DFT results

1. orthorhombic Li2Y14SnSi15 (Pmm2): r2SCAN meta-GGA (remark: with most of the surface rearranged) elongation of the equilibrium shape 1.12, flatness of the equilibrium shape 13.14, share of the equilibrium shape on its main form of face 87 %, mean surface energy of the equilibrium shape 0.21 J/m², sphericity of the equilibrium shape 0.37
2. triclinic Ba8Al10O5(BO3)12 (P-1): r2SCAN meta-GGA elongation of the equilibrium shape 1.18, flatness of the equilibrium shape 1.47, share of the equilibrium shape on its main form of face 34 %, mean surface energy of the equilibrium shape 0.83 J/m², formation energy of a 5 nm particle -2.986 eV per atom, sphericity of the equilibrium shape 0.86
3. tetragonal In2SbAs (P-4m2): r2SCAN+rVV10 elongation of the equilibrium shape 1, flatness of the equilibrium shape 1, share of the equilibrium shape on its main form of face 64 %, mean surface energy of the equilibrium shape 0.60 J/m², formation energy of a 5 nm particle -0.106 eV per atom, sphericity of the equilibrium shape 0.92
4. triclinic BaIrO5 (P-1): r2SCAN+rVV10 (remark: with most of the surface rearranged) elongation of the equilibrium shape 1.04, flatness of the equilibrium shape 1.16, share of the equilibrium shape on its main form of face 20 %, mean surface energy of the equilibrium shape 0.48 J/m², formation energy of a 5 nm particle -1.292 eV per atom, sphericity of the equilibrium shape 0.90
5. CuGa2AsTe2 (I-4m2): r2SCAN+rVV10 elongation of the equilibrium shape 1, flatness of the equilibrium shape 1.25, share of the equilibrium shape on its main form of face 59 %, mean surface energy of the equilibrium shape 0.60 J/m², formation energy of a 5 nm particle -0.217 eV per atom, sphericity of the equilibrium shape 0.92
6. YSi2 (P6/mmm): r2SCAN+rVV10 elongation of the equilibrium shape 1.09, flatness of the equilibrium shape 1, mean surface energy of the equilibrium shape 0.80 J/m², formation energy of a 5 nm particle -0.456 eV per atom, sphericity of the equilibrium shape 0.94, share of the equilibrium shape on {0001} 0.0 %
7. Sc3N2S (P63/mmc): r2SCAN meta-GGA elongation of the equilibrium shape 1.19, flatness of the equilibrium shape 1, share of the equilibrium shape on its main form of face 35 %, mean surface energy of the equilibrium shape 1.62 J/m², formation energy of a 5 nm particle -1.971 eV per atom, sphericity of the equilibrium shape 0.96
8. orthorhombic Pd2B (Pnnm): r2SCAN meta-GGA elongation of the equilibrium shape 1.12, flatness of the equilibrium shape 1.03, share of the equilibrium shape on its main form of face 25 %, mean surface energy of the equilibrium shape 1.63 J/m², formation energy of a 5 nm particle -0.114 eV per atom, sphericity of the equilibrium shape 0.95
9. cubic CdZn3Se4 (P-43m): r2SCAN+rVV10 elongation of the equilibrium shape 1, flatness of the equilibrium shape 1, share of the equilibrium shape on its main form of face 96 %, mean surface energy of the equilibrium shape 0.53 J/m², formation energy of a 5 nm particle -0.687 eV per atom, sphericity of the equilibrium shape 0.92
10. cubic Co17Ni12 (I-43m): r2SCAN meta-GGA elongation of the equilibrium shape 1, flatness of the equilibrium shape 1, mean surface energy of the equilibrium shape 2.28 J/m², formation energy of a 5 nm particle 0.268 eV per atom, sphericity of the equilibrium shape 0.97, share of the equilibrium shape on {100} 16 %
11. Cs2PbC14Bi6 (P-3): r2SCAN+rVV10 elongation of the equilibrium shape 1, flatness of the equilibrium shape 5.19, share of the equilibrium shape on its main form of face 72 %, mean surface energy of the equilibrium shape 0.32 J/m², formation energy of a 5 nm particle 0.085 eV per atom
12. orthorhombic Zr3GaN (Cmcm): r2SCAN meta-GGA elongation of the equilibrium shape 1.05, flatness of the equilibrium shape 1.02, share of the equilibrium shape on its main form of face 35 %, mean surface energy of the equilibrium shape 1.96 J/m², formation energy of a 5 nm particle -0.920 eV per atom, sphericity of the equilibrium shape 0.94